Simulation summary

CHGNet 0.3.0 (machine-learned potential) predicts that low quartz (silica) has a total-energy difference E − E_Cc of 14.49 meV/atom.